{"formula": "aminated m-HfO2(001) with 3.8 bridging NH2/nm² and 3.8 bridging OH/nm²", "case": "reaction N-H* + HfCl4 → N-HfCl3* + HCl at a full inhibitor layer of aniline (bound by aniline + NH2* → C6H6N* + NH3; 3.8 per nm²), less one molecule per cell,, 10 Pa gas pressure, 1.06 nm² cell", "xc": "transition-state theory on optB88-vdW//r2SCAN+rVV10", "remark": "not checked against measurements; the slab has a lower form; with estimated vibrations", "log10 of the net rate per site in s⁻¹, ignoring competing reactions (150 °C)": -3.6, "log10 of the net rate per site in s⁻¹, ignoring competing reactions (250 °C)": -0.4, "log10 of the net rate per site in s⁻¹, ignoring competing reactions (350 °C)": 1.6}
{"formula": "(111)-oriented TiN terminated by a full monolayer of fluorine instead of the next plane of nitrogen", "case": "reaction F* + MoO2Cl2 → MoO2FCl2* (bound by one of its O in the place of that F), 10 Pa gas pressure, 0.93 nm² cell", "xc": "transition-state theory on optB88-vdW//r2SCAN+rVV10", "remark": "r2SCAN+rVV10 missed its lab check on sticking probabilities; a higher saddle may lie on the way; includes a rearrangement of the surface; other bonds change too; the product can fall back, so it assumes a further step that takes 1 s; the saddle may be that of another motion", "log10 of the net rate per site in s⁻¹, ignoring competing reactions (150 °C)": 0.1, "log10 of the net rate per site in s⁻¹, ignoring competing reactions (250 °C)": -2.4, "log10 of the net rate per site in s⁻¹, ignoring competing reactions (350 °C)": -4.1, "log10 of the net rate per site in s⁻¹, ignoring competing reactions (450 °C)": -5.3}
{"formula": "Cu (111), bare", "case": "reaction C8H18O3P* → C8H17* + HO3P* at a full inhibitor layer of octylphosphonic acid (bound by OctPO3H2 → PC8H18O3* + ½ H2; 5.4 per nm²), simulation cell cross-section 1.48 nm²", "xc": "transition-state theory on r2SCAN+rVV10", "remark": "this method missed its lab check on layers' densities and losses; a higher saddle may lie on the way; a surface atom is also pulled from its site; an unconfirmed saddle; faster ways of decomposing weren't searched; other bonds change too; the product can fall back, so it assumes a further step that takes 1 s; the products may lie far above their lowest places; with estimated vibrations", "log10 of the net rate per site in s⁻¹, ignoring competing reactions (150 °C)": -30.3, "log10 of the net rate per site in s⁻¹, ignoring competing reactions (250 °C)": -24.5, "log10 of the net rate per site in s⁻¹, ignoring competing reactions (350 °C)": -20.6, "log10 of the net rate per site in s⁻¹, ignoring competing reactions (450 °C)": -17.8}
{"formula": "methylated amorphous SiO2 (a model of SiOCH), with 2.8 Si-CH3 and 1.4 OH per nm²", "case": "reaction Ru(acac)2(CO)2 → Ru(acac)2(CO)* + CO (Ru(acac)2(CO)2 = bis(acetylacetonato)dicarbonylruthenium) at a full inhibitor layer of acetic acid (bound by AcOH + OH* → C2H3O2* + H2O; 0.7 per nm²), 1.45 nm² cell, gas at 10 Pa", "xc": "transition-state theory on rev-vdW-DF2//r2SCAN+rVV10", "remark": "not checked against measurements; crowded by its periodic images; one patch of a glass that a learned potential made; the slab may have a lower form; with estimated vibrations", "log10 of the net rate per site in s⁻¹, ignoring competing reactions (150 °C)": -20.4, "log10 of the net rate per site in s⁻¹, ignoring competing reactions (250 °C)": -17.2, "log10 of the net rate per site in s⁻¹, ignoring competing reactions (350 °C)": -14.9}
{"formula": "bare W(110)", "case": "reaction [C4H9S]* + HfCp2Me2 → Me* + [C4H9S]Hf(C5H5)2Me (HfCp2Me2 = bis(cyclopentadienyl)dimethylhafnium) at a full inhibitor layer of butanethiol (bound by BuSH → C4H9S* + ½ H2; 6.1 per nm²), less one molecule per cell,, 1.48 nm² cell, gas at 10 Pa", "xc": "transition-state theory on rev-vdW-DF2//r2SCAN+rVV10", "remark": "not checked against measurements; from a constrained structure, not a true saddle; the final products' energy is unknown; the reference layer relaxed to a lower form; with estimated vibrations", "log10 of the net rate per site in s⁻¹, ignoring competing reactions (150 °C)": -56.3, "log10 of the net rate per site in s⁻¹, ignoring competing reactions (250 °C)": -46.3, "log10 of the net rate per site in s⁻¹, ignoring competing reactions (350 °C)": -39.5}
{"formula": "bare Ru(10-10)", "case": "reaction [C5H14NSi]* + HfCl4 → Cl* + [C5H14NSi]HfCl3* at a full inhibitor layer of (dimethylamino)trimethylsilane (bound by SiMe3(NMe2) → SiC5H14N* + ½ H2; 2.2 per nm²), 0.92 nm² cell, gas at 10 Pa", "xc": "transition-state theory on r2SCAN+rVV10", "remark": "not checked against measurements; a product has no bond to the surface, and might desorb; from a constrained structure, not a true saddle; its electronic state is in doubt; r2SCAN+rVV10's magnetism here may be an artefact; the product can fall back, so it assumes a further step that takes 1 s; with estimated vibrations", "log10 of the net rate per site in s⁻¹, ignoring competing reactions (150 °C)": -8.5, "log10 of the net rate per site in s⁻¹, ignoring competing reactions (250 °C)": -9.4, "log10 of the net rate per site in s⁻¹, ignoring competing reactions (350 °C)": -10.0}